Formula & Space group & System & Method & Remark & Result \\
\hline
tetragonal BaRu₂SiP & I4mm & -3% uniaxial strain along [001] & CHGNet 0.3.0 (machine-learned potential) & - & E_strained − E_unstrained 2.145 meV per atom; uniaxial stress (tension positive) -1.127 GPa \\
tetragonal Cu₂CrSe₄ & I4̄2m & +2% uniaxial strain along [001], other dimensions held & rev-vdW-DF2 & - & E_strained − E_unstrained 0.690 meV per atom; uniaxial stress (tension positive) 0.602 GPa \\
LaY2ScP4 & Imma & -1.5% biaxial strain in the (001) plane & r²SCAN & - & E_strained − E_unstrained 5.899 meV per atom; average in-plane stress (σxx + σyy)/2 (tensile > 0) -2.749 GPa \\
Ca8Co & Fm-3m & +0.75% uniaxial strain along [110] & PBEsol & - & E_strained − E_unstrained 0.207 meV per atom; uniaxial stress (tension positive) 0.224 GPa \\
monoclinic Zn₂Si₂PSb₂As & C2 & +1.5% biaxial strain in the (001) plane & CHGNet 0.3.0+D3(BJ) (machine-learned potential) & - & E_strained − E_unstrained 0.610 meV per atom; average in-plane stress (σxx + σyy)/2 (tensile > 0) 0.343 GPa \\
tetragonal Hg₂MgSTe₂ & I4̄m2 & +1% biaxial strain in the (110) plane & PET-OMat-S (machine-learned potential) & - & E_strained − E_unstrained 0.659 meV per atom; average in-plane stress (σxx + σyy)/2 (tensile > 0) 0.322 GPa \\
zeta′-Au₅Sn & - & +4.5% shear strain between [0001] and [1-100] & r²SCAN & doubtful & E_strained − E_unstrained 3.386 meV per atom \\
tetragonal cadmium selenide & P4₂/mnm & +4.5% biaxial strain in the (100) plane & PBEsol & doubtful: two programs disagree under PBEsol & E_strained − E_unstrained 18.25 meV per atom \\
rhombohedral Cs₄RbCuSb₂ & R3̄m & -1% uniaxial strain along [1-100] & PET-MAD-S 1.6 (machine-learned potential) & - & E_strained − E_unstrained -0.107 meV per atom; uniaxial stress (tension positive) 0.020 GPa \\
monoclinic Ge₄SSe₃ & Pm & +2% uniaxial strain along [010] & r2SCAN+rVV10 & - & E_strained − E_unstrained 1.658 meV per atom; uniaxial stress (tension positive) 1.139 GPa \\
tetragonal TiRhCu₂ & I4/mmm & -1.5% uniaxial strain along [100] & MACE-MPA-0 (machine-learned potential) & - & E_strained − E_unstrained 0.756 meV per atom; uniaxial stress (tension positive) -1.176 GPa \\
Pb2In2S3Po2 & P-3m1 & +2.4% biaxial strain in the (0001) plane, other dimensions held & BEEF-vdW & - & E_strained − E_unstrained 7.054 meV per atom; average in-plane stress (σxx + σyy)/2 (tensile > 0) 1.633 GPa \\
SiSb4Te7 & P-3m1 & +2.4% biaxial strain in the (0001) plane, other dimensions held & r2SCAN+rVV10 & - & E_strained − E_unstrained 10.77 meV per atom; average in-plane stress (σxx + σyy)/2 (tensile > 0) 2.187 GPa \\
rhombohedral Sc₄CdCu₂Zn & R3̄m & -0.75% biaxial strain in the (0001) plane & PET-OMat-S (machine-learned potential) & - & E_strained − E_unstrained 1.028 meV per atom; average in-plane stress (σxx + σyy)/2 (tensile > 0) -1.171 GPa \\
A15 V₃Pd & - & +1.5% uniaxial strain along [111] & MEAM (force field) & - & E_strained − E_unstrained 1.738 meV per atom; uniaxial stress (tension positive) 2.607 GPa \\
orthorhombic SnPb₂TeO₄Br₂ & Amm2 & -1.2% biaxial strain in the (100) plane & PET-OMat-S (machine-learned potential) & - & E_strained − E_unstrained 1.643 meV per atom; average in-plane stress (σxx + σyy)/2 (tensile > 0) -1.078 GPa \\